Calculated properties

Compound	Symmetry	Case	Functional	Ionization energy [eV]
CuPt-ordered In2PAs	R3m	(11-20) surface, 8.5 Å film	HSE06@PBE	5.39